Calculations on Ca3Co2TiO8 (P21) with PBE+U yield a largest single-site spin moment (m_max) of 3.060 μB.